Computed values

According to ωB97M(2) with measured sublimation enthalpies, the reaction MoO2(acac)2(g) + 4 HCOOH(g) → Mo(s) + 11 HCHO(g) + 3 CO(g) (acac: acetylacetonate) (remark: the same calculation in ωB97M-V missed its lab check) has a ΔH_298K for the reaction of 12.92 eV.

According to r2SCAN+rVV10, a 5-atom tungsten nucleus on the clean RuAl(110) surface (minimum-energy configuration found, non-reacted with the surface) (remark: this method missed its lab check; the program warned about an electronic state; the slab's magnetism may be an artefact) has a binding energy per atom relative to isolated adatoms (positive = bound) of 0.48 eV, a single-atom removal energy, referenced to an isolated adatom on the surface of 1.25 eV, an energy per atom relative to the bulk metal of 1.62 eV, a mean adsorption energy per atom relative to free atoms (positive = exothermic) of 6.73 eV and a binding energy relative to separate adsorbed clusters of 3 and 2 atoms (positive if bound) of 1.51 eV.

According to rev-vdW-DF2, NH2NH adsorbed on C2H5-precovered Ru(10-15) with 5.9 C2H5 per nm² (surface cell area 1.35 nm²) (remark: the layer rearranges into a higher form than its reference, and a lower one may exist; the layer has a lower arrangement that the search missed; the search may have missed a lower arrangement of the layer) has a shortest N–Ru bond length between adsorbate and surface of 2.04 Å, a maximum N-H bond length within the adsorbate of 1.04 Å and a N–N bond length in the adsorbate of 1.45 Å.

According to DFT-HSE06, La on Zr's site next to Ti on Zr's site in monoclinic ZrO2 (P21/c) (charge 0, spin 1/2, about C1 symmetry, nucleus: O with 3 Zr at 2.05 to 2.18 Å, 2.71 Å from the atom with the most spin) (remark: a lower, rearranged state exists) has an isotropic hyperfine interaction with the oxygen-17 nucleus of -3.27 MHz, a uniaxial hyperfine constant b of the oxygen-17 nucleus (A∥ = a + 2b) of -3.72 MHz, a quadrupolar coupling constant χ of oxygen-17 of -0.62 MHz, an EFG asymmetry (Vxx − Vyy)/Vzz of 0.59, an atomic spin population (Voronoi partitioning) of 0.020 electrons and a s-orbital spin population in the atom's PAW sphere of 0.001 electrons.

At the DFT-r2SCAN level, F_O in amorphous Ga-Zn oxide (Ga:Zn = 5:1) (average over sites) (remark: a learned potential made the glass; not checked against measurements; a lower hop is often missed; one hop doesn't show how mobile it is) shows a minimum F jump barrier, charge state +1 of 1.26 eV.

According to ωB97M-V//ωB97X-D3(BJ), the Ir(CO)3 + SiCl4 abstraction channel of the gas-phase IrCl(CO)3 + SiCl3 reaction (remark: this method missed its lab check on transition metals' reaction enthalpies; strong spin-orbit coupling is left out) has an enthalpy of reaction at 298 K of -73.1 kJ/mol, a molar Gibbs energy change on reaction at 100 °C and a pressure of 1 bar of -68.2 kJ/mol, a molar Gibbs energy change on reaction at 200 °C and a pressure of 1 bar of -67.2 kJ/mol, a molar Gibbs energy change on reaction at 300 °C and a pressure of 1 bar of -66.2 kJ/mol and a molar Gibbs energy change on reaction at 400 °C and a pressure of 1 bar of -65.3 kJ/mol.

At the RPBE on rescaled r2SCAN geometries level, an unsupported nanowire of diameter 0.43 nm with its axis along [0001], made of tungsten carbide (P-6m2) (longitudinal transport at 300 K, one 4-atom W2C2 unit per period) (remark: not checked against measurements; partly reconstructed from the ideal cut; a lower magnetic state may have been missed; another spin state competes) shows a ballistic conductance at E − EF = -0.2 eV of 3.33 G₀, a ballistic conductance at E − EF = -0.1 eV of 3.04 G₀, a ballistic conductance at E − EF = +0.1 eV of 3.42 G₀ and a ballistic conductance at E − EF = +0.2 eV of 3.58 G₀.

At the r2SCAN+rVV10 on r2SCAN geometries level, an extra Rh atom in amorphous HfAl2O5 (charge -1, Fermi level at mid-gap, mean over cells' lowest sites) (remark: not checked against measurements; a learned potential made the glass; the glass settled further in some cells) shows a formation energy in the Rh-rich limit (bulk Rh reference) of 3.26 eV and a solution energy relative to a free Rh atom of -2.53 eV.

At the PBE0-D3(BJ) on r2SCAN+rVV10 geometries level, one Ar atom in amorphous SiOₓ with x = 1.5 (modelled as Si44O66) (remark: not checked against measurements; the glass is a bond-switching model) shows a solution energy E_sol at the lowest-energy site (gas-phase reference, negative = bound, median over 5 simulation cells) of -0.21 eV.

According to rev-vdW-DF2, SiH4 adsorbed on the F-precovered (16.9 nm⁻²), Si-terminated (112) surface of tetragonal MoSi2 (surface cell area 1.24 nm²) (remark: the surface itself rearranges; the layer has a lower arrangement that the search missed; may include a further rebuilding of the surface) has a sum of net atomic Bader charges over the adsorbate of 0.03 e, an adsorption-induced work function change of -0.10 eV and a maximum harmonic vibrational wavenumber of the adsorbate of 2192 1/cm.

According to r2SCAN+rVV10, Hf0.5Zr0.5O2:(Ge,Ti) in the polar Pca2₁ phase, on 3.12% and 3.12% of cation sites respectively (unstressed, disorder represented by a single Hf15Zr15GeTiO64 quasirandom cell) has a mean bond length around Ge of 1.918 Å.

At the r2SCAN with semicore states level, a Ga atom (bonded to 5 O at 1.85 to 2.11 Å) in amorphous In-Ga-Zn-O (In:Ga:Zn = 1:4:1) (defect-free, melt-quenched sample 5) (remark: such values missed their lab check; a learned potential made the glass) shows a ⁷¹Ga quadrupole coupling C_Q (eQV_zz/h) of 14.7 MHz.

According to LAK on r2SCAN geometries, an In atom (with a share of the trapped electrons; neighbours O at 2.13, 2.24, 2.25, 2.26 and 2.31 Å; nearest metal In at 2.89 Å; 2.47 Å from the defect) at an O vacancy holding one H (charge -1; as H on metal; the missing O was bonded to 4 In; nearest metals In at 2.1 Å, In at 2.1 Å, In at 2.5 Å, In at 2.6 Å and In at 2.8 Å) in amorphous In-Ga-Zn-O (In:Ga:Zn = 3:1:1) (remark: such values missed their lab check, which had only other elements; a learned potential made the glass; it may ionize in a larger cell; metals trap two of the electrons, and in HSE06 such forms are almost never as stable as charge +1) has a quadrupole coupling constant C_Q of ¹¹⁵In of 182 MHz and an electric-field-gradient (EFG) asymmetry η of 0.18.

At the DFT-r2SCAN level, a Zn atom (bonded to 4 O; 2.94 Å from the defect) at interstitial H (charge +1; as a hydroxyl; nearest metals Zn at 2.3 Å, Zn at 2.4 Å, Zn at 2.6 Å, Zn at 2.7 Å and Zn at 2.8 Å) in amorphous indium-zinc oxide (1:5 In:Zn) (remark: not checked against measurements; a learned potential made the glass; includes a lasting rearrangement of the glass; without the cell's charged background, about 0.2 eV higher per unit of positive charge; with the core hole its sign may differ) shows an initial-state contribution to the Zn 1s binding energy shift from the average over Zn atoms in the defect-free film of 0.11 eV and a Zn 1s binding energy shift in the initial-state approximation, relative to the same atom without the defect of -0.12 eV.

At the DFT-r2SCAN level, polar orthorhombic (Pca21) HfO2 with Sc on 6.25% of the cation sites and compensating vacancies on 1.56% of the O sites (epitaxial constraint: polar phase (111), biaxial strain -3%, orientation of lowest energy for this phase, 1 SQS, Hf30Sc2O63) (remark: not checked against measurements) shows a shortest lattice parameter of the pseudocubic cell of 4.986 Å, an intermediate pseudo-cubic cell parameter of 5.024 Å and a long-axis lattice parameter of the pseudocubic cell of 5.168 Å.

At the harmonic transition-state theory on optB88-vdW//rev-vdW-DF2 level, the reaction Rh(acac)(cod)* → Rh(cyclo[CCH2CH2CHCHCH2CH2CH])(acac)* + H* on Rh(211) precovered with 4.5 Si per nm² (1.78 nm² cell, acac: acetylacetonate, cod: 1,5-cyclooctadiene) (remark: the same calculation in rev-vdW-DF2 missed its lab check on clean surfaces' barriers; may be too fast, as any rise to the separated fragments isn't counted) shows a log10(kf/s⁻¹) at 200 °C of 7.6, a log10(kf/s⁻¹) at 300 °C of 8.6, a log10(kf/s⁻¹) at 400 °C of 9.4 and a log10 of the fraction of gas-phase collisions with the surface that lead to reaction at 300 °C of 0.0.

At the DFT (LDA) level, Be-doped wurtzite ZnO with Be on 25% of cation sites ((0001) thin film, +3% epitaxial strain, one Zn36Be12O48 SQS supercell, lowest unconstrained path found for ferroelectric switching of 48 f.u.) (remark: not checked against measurements) shows a polarisation switching barrier of 48.3 meV per formula unit.

According to DFT-r2SCAN, an O vacancy with 2 N in place of 2 O beside it near the interface of amorphous Al2O3 on amorphous InGaZnO4 (0.6 Å into the a-Al2O3 from interface 1) (remark: one site in one model; shallow levels aren't counted; involves a charge at which two N have bonded as N2 or its anion; includes a wider rearrangement of the stack) has a thermodynamically stable charge state with EF at the valence band maximum of amorphous InGaZnO4 of 6 e.

According to r2SCAN ΔSCF on HSE06 geometries, a Hf atom (bonded to 5 O at 1.89 to 2.37 Å; 1.7 Å from the defect's centre; 0.5 Å into the amorphous HfO2 from the interface) at an O vacancy (charge 0; 0.5 Å into the amorphous HfO2 from the interface) in a stack of amorphous HfO2 film on amorphous Al2O3 (remark: atoms' shifts narrowly missed their lab check; one small model of the interface; the frozen core made Hf's shifts 21% too large in test molecules) has a Hf 4f core-level shift (CLS) referenced to the same atom in the defect-free cell of -1.00 eV.

According to r2SCAN on HSE06 geometries, the Ti_Hf–Ba_Hf complex in m-hafnia (charge -1, spin 1/2, about C1 symmetry, nucleus: O with 1 O at 2.04 Å and 3 Hf at 2.11 to 2.23 Å, with the most spin) (remark: this charge is never the stable one) has a quadrupolar coupling constant χ of oxygen-17 of -7.78 MHz and an atomic spin population (Voronoi partitioning) of 0.561 electrons.

At the optB86b-vdW on r2SCAN geometries level, Ru dissolved in niobium disilicide (P6_222) (chemical potentials bounded by the elemental phases or spontaneous vacancy formation, competing compounds not considered) (remark: not checked against measurements) shows an equilibrium Ea for interstitial diffusion from the ground-state site, Nb-rich of 3.37 eV and an equilibrium Ea for interstitial diffusion from the ground-state site, Si-rich of 4.97 eV.

According to r2SCAN+rVV10, the band of the O-H stretch of weakly hydrogen-bonded OH bonded to Hf and Si (one mode per cell) at the reacting site after the step Al-O-H* + HfCl4 → Al-O-HfCl3* + HCl (earlier: AlMe3 monomer binds at O-H and loses Me as CH4, then H2O replaces the grafted group's Me with OH, releasing CH4 (twice)) on α-cristobalite SiO2(101) with 4.9 single silanols per nm² (1.6 nm² cell) (remark: such values missed their lab check in r2SCAN+rVV10; the product may have lower forms) has a harmonic vibrational wavenumber ν̃ of 3493 1/cm and a harmonic vibrational frequency upon H-to-D isotopic substitution of 2543 1/cm.

At the ωB97M-V/SMD//B3LYP-D4 with no outer waters level, aqueous [ReO3(H2PO4)(H2O)2] (distorted octahedral, singlet, ligand bound by 1 phosphoryl O, protonated at phosphoryl O ×2; ligand, in any protonation state: phosphate) shows a Wiberg bond order from Re to the ligand's phosphoryl O of 0.41, a smallest Wiberg bond order between Re and an oxo ligand of 1.54, a highest Wiberg bond index between rhenium and an oxo oxygen of 1.58, a lowest Re–OH2 Wiberg bond index of 0.22 and a maximum Re–OH₂ Wiberg bond index of 0.24.

According to non-spin-polarized r2SCAN+rVV10//rev-vdW-DF2 in VASP, the H-elimination step cyclo[CCCH2CH2CCHCH2CH]* → cyclo[CCCH2CH2CCCH2CH]* + H* on an Ir(100) slab (remark: the same calculation in rev-vdW-DF2 missed its lab check; these minima needn't be the lowest) has a forward energy barrier measured from the nearest reactant-side minimum along the reaction path of 0.048 eV and a reverse barrier from the local minimum just after the transition state of 0.804 eV.